DFT results

1. SiSe2 (P-3m1): HSE06+D3(BJ) computed band gap 1.05 eV; vs expt.: SiSe2 (phase not stated): band gap = 2.4 eV
2. Mg2YPt2 (No. 139): LDA energy of formation -0.83 eV/atom